{"formula": "bixbyite yttrium oxide", "case": "complex of N substituting for O and an O vacancy defect, charge 0, C1 symmetry, local vibrational mode: the only one, mainly a stretch of Y-N", "xc": "RPBE at r²SCAN's lattice", "remark": "its lab check passed, but had no case like this; may lie within the host's longitudinal optical band", "vibrational frequency in the harmonic approximation [cm-1]": 639}
{"formula": "beta-silicon carbide", "case": "complex of interstitial H and interstitial H, 3C polytype, charge 0, Cs symmetry, local vibrational mode: the highest of 5, mainly a stretch of C-H", "xc": "r2SCAN meta-GGA", "remark": "rough, as the stretch pulls hard on its neighbours", "vibrational frequency in the harmonic approximation [cm-1]": 3256, "harmonic vibrational frequency of the doubly deuterated defect (both H → D) [cm-1]": 2366, "ω_harm (one ¹²C → ¹³C, 1.08 Å from defect H) [cm-1]": 3250}